First-principles data

When a Pt_Si center in alpha-quartz SiO2 (charge 0, spin 1, about C2 symmetry, nucleus: O with 1 Si at 1.62 Å and 1 Pt at 1.87 Å, 1.87 Å from the atom with the most spin, mean of 2 alike) is calculated with PBEsol on HSE06 geometries, the isotropic hyperfine parameter a for ¹⁷O is -6.61 MHz, the ¹⁷O anisotropic hfi parameter (A∥ − a)/2 is -17.0 MHz, the eQV_zz/h at the ¹⁷O nucleus is -5.73 MHz and the ∫(ρ↑ − ρ↓) dV over the atom's Voronoi cell is 0.234 electrons.
When the O-site N dopant in amorphous InGaZnO (In/Ga/Zn = 5/1/3) (original O-site coordination: 1 Zn + 3 In at 2.06, 2.09, 2.12 and 2.46 Å, respectively) is calculated with DFT-HSE06 (remark: a learned potential made the glass; not checked against measurements, and a related check on crystals missed; a single hole may be bound too weakly; one site in one model), the E_CBM - E(+/0) is 0.70 eV, the E_CBM - E(0/-) is 0.38 eV, the E(+/0) - E_VBM is 1.34 eV and the E(0/-) - E_VBM is 1.66 eV.
When CH3CHOH adsorbed on the Ru(0001) surface with 1.9 preadsorbed EtCp ligands per nm² (1.59 nm² surface supercell) is calculated with optB88-vdW//rev-vdW-DF2 (remark: the same calculation in rev-vdW-DF2 missed its lab check on clean surfaces; the clean surface's cell may differ in width), the ΔE_ads relative to the clean surface (positive = weaker adsorption) is 0.11 eV.
When Mg and Ta co-doped wurtzite AlN (16.7% and 8.33% of cation sites, respectively) (fully relaxed Al36Mg8Ta4N48 supercell, one special quasi-random structure) is calculated with DFT (LDA) (remark: the same calculation in r2SCAN+rVV10 missed its lab check), the thickness-extensional coupling factor squared, k_t² is 13.3 %.
When the gas-phase reaction Ru(EtCp)Me(CO)2 + NH3 → Ru(EtCp)(NH2)(CO)2 + CH4 is calculated with transition-state theory on r²SCAN-D4//PBE0-D3(BJ) (remark: not checked against measurements; the barrier from the reactants' complex may be much higher), the log10(k_obs/s⁻¹) under pseudo-first-order conditions, 100 Pa co-reactant, 200 °C is -19.7, the log10(k_obs/s⁻¹) under pseudo-first-order conditions, 100 Pa co-reactant, 300 °C is -15.8 and the log10(k_obs/s⁻¹) under pseudo-first-order conditions, 100 Pa co-reactant, 400 °C is -13.0.
We ran rev-vdW-DF2 on the CsCl-type RuSi(110) slab with one Sn-for-Ru substitution 2.2 Å below its Ru/Si-terminated surface (remark: this method missed its lab check on pure metals; metastable, as a structure with a displaced host atom lies over 1 eV lower) and found that its E_f(Sn_Ru) with μ_Sn from solid α-Sn and μ_Ru from solid Ru is 3.72 eV and its E_seg (vs. equivalent site 4.2 Å deep, negative when this site is preferred) is -1.05 eV.
When an O atom (bonded to 1 In and 2 Ga; 2.80 Å from the defect) at an O vacancy (charge +2; the missing O was bonded to 1 In, 2 Ga and 1 Zn; nearest metals Ga at 2.3 Å, In at 2.4 Å, Ga at 2.5 Å, Ga at 2.8 Å and Zn at 2.9 Å) in InGaZnO4 (amorphous) is calculated with LAK on r²SCAN geometries (remark: such values missed their lab check; a learned potential made the glass), the ¹⁷O NMR quadrupolar coupling parameter C_Q is 5.42 MHz.
We ran binary-encounter-Bethe (BEB) theory on Hartree-Fock orbitals with an ωB97M-V threshold on gaseous Mo(EtCp)(NO) (name: (ethylcyclopentadienyl)(nitrosyl)molybdenum) (remark: not checked against measurements; its ionization threshold is unsure; Hartree-Fock's electronic state may differ from DFT's; a ground state's spin is unsure) and found that its Maxwellian-averaged ionization rate coefficient at an electron temperature of 2 eV is 1.1e-15 m³/s, its Maxwellian-averaged ionization rate coefficient at an electron temperature of 3 eV is 6.4e-15 m³/s, its Maxwellian-averaged ionization rate coefficient at an electron temperature of 5 eV is 3.4e-14 m³/s and its Maxwellian-averaged ionization rate coefficient at an electron temperature of 10 eV is 1.6e-13 m³/s.
When CaTiO3 with the perovskite structure ((111) film clamped to the lattice of SrRuO3, space group Pc, pseudocubic axes a ≤ b ≤ c) is calculated with DFT (LDA) (remark: not checked against measurements; the cell is polar, so this may be a frozen ferroelectric's response), the ionic polarization calculated from formal charges is 11.2 μC/cm².
When the band of the antisymmetric Si-Cl stretch of Cl bonded to Si (one mode per cell) at the reacting site after the step SiH2Cl2(g) → SiHCl2* + H* (at the two atoms of one dimer (bare Si and bare C)) on adsorbate-free Si(001)-(2x1) (2.4 nm² supercell) is calculated with rev-vdW-DF2 (remark: the product may have lower forms), the ⟨d⟩ of the stretching bonds is 2.071 angstrom.
When a single Cu adatom on the W(110) surface whose outermost layer is one-quarter Ni is calculated with transition-state theory on PBEsol with r²SCAN+rVV10's prefactor (remark: not checked against measurements; the added element's arrangement is assumed), the single-path hopping rate in the most favorable direction at 25 °C is 1400 s⁻¹, the single-path hopping rate in the most favorable direction at 100 °C is 100000 s⁻¹, the single-path hopping rate in the most favorable direction at 250 °C is 1.3e+07 s⁻¹ and the single-path hopping rate in the most favorable direction at 400 °C is 2e+08 s⁻¹.
When a V_O filled by two H in amorphous Ga-Zn-O, Ga:Zn = 5:1 is calculated with HSE06 (relaxed in HSE06) (remark: a learned potential made the glass; not checked against measurements), the SD over sites of the lowest one-hop barrier, H moving among the metal atoms, q = 0 is 0.28 eV, the SD across sites of the lowest single-hop Ea (2 M–H → M–H + OH, charge state 0) is 0.29 eV and the SD across sites of the minimum activation barrier for one-step recombination of two metal-bound H into H2 (charge state 0) is 0.29 eV.